Formula; Symmetry; Functional; Surface energy [J/m²]
Ca3UO6(12-32); R-3; DFT-r2SCAN; 1.14